Q: What does vdW-DF-cx give for CrW [Pm-3m] (remark: doubtful: it includes the strain energy of another functional's geometry)?
A: The mixing energy relative to Cr and W in the Im-3m structure is 28.50 meV per atom.